DFT results

r2SCAN predicts that a (210)-oriented orthorhombic BaOs2Si2 surface (Pnma) has a surface energy γ of 1.06 J/m².

r2SCAN+U predicts that Cu3BO3 (R-3c) has a crystal density of 5.03 g/cc and a ΔE vs. competing phases of 59 meV per atom.

Boltzmann equation in PET-MAD, on a structure that the potential relaxed and DFT didn't gives monoclinic CaV2O6 (C2/m) (temperature: 300) an off-diagonal fraction κOD/κL at room temperature (phonon Boltzmann transport, MLFF) of 15.68 %, a MLIP-BTE ratio of four-phonon to total scattering for heat-conducting modes at room temperature of 24.3 %, a phonon mean-free-path at a normalised accumulated thermal conductivity of 0.5 at room temperature (Peierls–Boltzmann equation, ML interatomic potential) of 2.9 nm, a lattice contribution to the a-axis thermal conductivity at room temperature (MLFF + BTE) of 1.63 W/m·K, a b-axis lattice thermal conductivity at room temperature (machine-learned interatomic potential, phonon BTE) of 4.68 W/m·K and a lattice thermal conductivity κL in the c direction at room temperature from the phonon BTE with a machine learning interatomic potential of 2.65 W/m·K.

r2SCAN predicts that tetragonal NaAlSn2Sb4 (I-4) has a crystal density of 4.62 g/cc and a crystal binding energy relative to isolated atoms of 2.74 eV atom⁻¹.